First-principles data

According to DD-r2SCANH with spin-orbit coupling, MgHgF4 (space group P21/c) has an excess of the smallest direct bandgap over the fundamental bandgap at the DD-r2SCANH level of 0.09 eV.
At the DD-r2SCANH with spin-orbit coupling level, K2SiAs2 (space group Ibam, #72) shows an excess of the smallest direct bandgap over the fundamental bandgap at the DD-r2SCANH level of 0.35 eV.
At the DD-r2SCANH level, AlPO4 (space group I-4) shows an excess of the smallest direct bandgap over the fundamental bandgap at the DD-r2SCANH level of 0.00 eV.
At the DD-r2SCANH with spin-orbit coupling level, LaAsO4 (space group I41/amd) shows an excess of the smallest direct bandgap over the fundamental bandgap at the DD-r2SCANH level of 0.05 eV.